Computed values

r²SCAN gives Sr$_2$BiScO$_6$ [P2$_1$/c, No. 14] a net spin moment of 0.00 μ_B/atom.
r²SCAN predicts that MgThN2 [R-3m] has a calculated electronic band gap of 1.90 eV.
HSE06 predicts that AuPO$_3$ [C2/c, No. 15] has a calculated minimum direct energy gap of 2.58 eV and a calculated electronic band gap E$_g$ with SOC included of 2.49 eV.
r²SCAN+rVV10 gives metallic silver [Amm2, No. 38] a net spin moment of 0.00 μ_B/atom.
r²SCAN predicts that NaRhSi [Pnma] has a ρ of 5.24 g/cm3, a formation energy with respect to competing phases of 104 meV atom⁻¹, a crystal binding energy relative to isolated atoms of 4.23 eV atom⁻¹ and an electronic DOS g(E$_F$) of 0.30 per eV per atom.
r²SCAN predicts that La7Nb16N32 [Pm] has a volume per atom of 12.7 Å^3/atom.
RPBE predicts that a (010) slab of η-AuSn$_4$ [Ccce, No. 68] (remark: relaxed again to a volume 9% larger than its try's) has a ΔE_O (RPBE) of 0.59 eV, an OOH adsorption energy (RPBE) of 3.66 eV and a RPBE adsorption energy of O relative to that of OOH of -3.06 eV.
PBEsol gives Ta$_3$Ir [Pm$\bar{3}$n, No. 223] a ⟨γ⟩_Wulff of 3.22 J/m^2, a flatness of the Wulff construction of 1, an elongation of the crystal's equilibrium form of 1, a Wulff shape sphericity Ψ of 0.98 and a ΔE$_f$ (5 nm particle) of -0.073 eV atom⁻¹.
HSE06 predicts that Cs2CaH2F2 [I4/mmm] has a calculated minimum direct energy gap of 4.59 eV.
HSE06 gives NaTlO$_2$ [R$\bar{3}$m, No. 166] a volume per atom of 13.4 Å^3/atom.
r²SCAN gives RhSi [Pnma] a net spin moment of 0.00 μ_B/atom.
r²SCAN predicts that Cm3NbO7 [C2221] has a heat of formation of -3.42 eV atom⁻¹.
r²SCAN+rVV10 gives Cs2Cu2TiGeO6 [Cm] a shear modulus of 13 GPa and a Young's modulus of elasticity of 34 GPa.
PBEsol predicts that Ag$_4$Ru$_4$O$_{13}$ [P2/c, No. 13] (compare: elements) has a V$_0$ (PBEsol) of 11.96 Å^3/atom, a formation energy calculated with the PBEsol functional of -0.650 eV atom⁻¹ and a largest magnetic moment on any atom in GGA-PBEsol of 0.00 μ_B.
r²SCAN predicts that ScAsS [P4/nmm, No. 129] has a volume per atom of 18.2 Å^3/atom.
r²SCAN gives Co$_4$Sc$_3$Cr$_2$V$_3$O$_{16}$ [P2$_1$, No. 4] a site magnetic moment (max.) of 2.42 μ_B and an energy of the lowest non-ferromagnetic order relative to the ferromagnetic state of -82 meV per magnetic atom.
HSE06 gives Cs$_3$NbS$_4$ [Pnma, No. 62] a calculated electronic band gap of 3.59 eV.
r²SCAN gives cubic spinel LiRh$_2$O$_4$ a heat of formation of -1.23 eV atom⁻¹.
r²SCAN predicts that indium orthovanadate [I4$_1$/amd, No. 141] has an electronic dielectric permittivity ε$_{el}$ (r2SCAN meta-GGA) of 4.44.
r²SCAN+rVV10 predicts that CsHf3ZrN5 [R3m] has a net spin moment of 0.00 μ_B/atom.
r²SCAN predicts that ordered Ga$_{0.75}$Al$_{0.25}$N [Pm, No. 6] has a ρ of 5.45 g/cm3, a formation energy with respect to competing phases of 4 meV atom⁻¹ and a crystal binding energy relative to isolated atoms of 4.80 eV atom⁻¹.
r²SCAN predicts that CuMgHgAlTe$_4$ [I$\bar{4}$, No. 82] has a net spin moment of 0.00 μ_B/atom.
r²SCAN predicts that Pd$_{11}$AgSn$_2$Te$_4$ [P4mm, No. 99] has a net spin moment of 0.00 μ_B/atom.
PBEsol predicts that Sr$_2$Ge$_5$N$_8$ [Cc, No. 9] has a shear modulus of 62 GPa and a Young's modulus of elasticity of 160 GPa.